Computed values

* amorphous In-Ga-Zn oxide (In:Ga:Zn = 10:1:1), O atom (bonded to 3 In; 2.68 Å from the defect) at interstitial H (charge -1; as H on metal; nearest metals In at 1.8 Å, In at 1.8 Å, In at 3.2 Å, In at 3.3 Å and In at 3.5 Å): LAK on r2SCAN geometries (remark: such values missed their lab check; a learned potential made the glass; usually not the lowest form at this charge; includes a lasting rearrangement of the glass) quadrupole coupling C_Q of ¹⁷O 2.85 MHz
* amorphous In-Ga-Zn-O (In:Ga:Zn = 1:1:4), O atom (bonded to 1 Ga and 3 Zn; 3.76 Å from the defect) at an O vacancy (charge +2; the missing O was bonded to 1 In and 3 Zn; nearest metals In at 1.6 Å, Zn at 2.5 Å, Zn at 2.5 Å, Zn at 2.7 Å and Ga at 3.0 Å): HSE06 on r2SCAN geometries (remark: such values missed their lab check; a learned potential made the glass) quadrupole coupling C_Q of ¹⁷O -2.82 MHz
* amorphous In-Ga-Zn oxide (In:Ga:Zn = 5:1:3), O atom (bonded to 3 In and 1 Zn; 3.84 Å from the defect) at interstitial H (charge -1; as a hydroxyl; nearest metals Zn at 2.6 Å, In at 2.8 Å, In at 2.9 Å, In at 3.1 Å and In at 3.1 Å): HSE06 on r2SCAN geometries (remark: such values missed their lab check; a learned potential made the glass; metals trap two of the electrons, and in HSE06 such forms are almost never as stable as charge +1; includes a lasting rearrangement of the glass) quadrupole coupling C_Q of ¹⁷O 3.30 MHz
* amorphous Ga2O3, O atom (bonded to 3 Ga; 3.86 Å from the defect) at an O vacancy (charge +2; the missing O was bonded to 3 Ga; nearest metals Ga at 2.1 Å, Ga at 2.1 Å, Ga at 2.3 Å, Ga at 2.7 Å and Ga at 3.1 Å): LAK on r2SCAN geometries (remark: such values missed their lab check; a learned potential made the glass) quadrupole coupling C_Q of ¹⁷O 6.65 MHz
* underdense amorphous InGaZnO4 of density 5.53 g/cm³, O atom (bonded to 1 In, 1 Ga and 1 Zn at 1.91 to 2.04 Å), quenched structure 6, no defects: r2SCAN with semicore states (remark: such values missed their lab check; a learned potential made the glass; the sign means little, as η is near 1) quadrupole coupling C_Q of ¹⁷O 4.46 MHz
* amorphous In-Ga oxide (In:Ga = 1:2), O atom (bonded to 3 In and 1 Ga; 3.96 Å from the defect) at an O vacancy holding one H (charge -1; as H on metal; the missing O was bonded to 1 In and 3 Ga; nearest metals In at 2.0 Å, Ga at 2.1 Å, Ga at 2.2 Å, Ga at 2.4 Å and Ga at 3.2 Å): HSE06 on r2SCAN geometries (remark: such values missed their lab check; a learned potential made the glass; metals trap two of the electrons, and in HSE06 such forms are almost never as stable as charge +1) quadrupole coupling C_Q of ¹⁷O 1.56 MHz
* amorphous In-Ga-O with In:Ga = 3:1, O atom (bonded to 2 In and 1 Ga at 1.82 to 2.18 Å), quenched structure 1, no defects: r2SCAN with semicore states (remark: such values missed their lab check; a learned potential made the glass) quadrupole coupling C_Q of ¹⁷O 4.46 MHz
* amorphous In-Ga-Zn-O (In:Ga:Zn = 1:3:2), O atom (bonded to 2 Ga and 1 Zn; 3.09 Å from the defect) at an O vacancy (charge +2; the missing O was bonded to 1 In and 3 Ga; nearest metals Ga at 2.2 Å, In at 2.3 Å, Ga at 2.5 Å, Ga at 2.6 Å and Ga at 3.0 Å): HSE06 on r2SCAN geometries (remark: such values missed their lab check; a learned potential made the glass) quadrupole coupling C_Q of ¹⁷O 5.80 MHz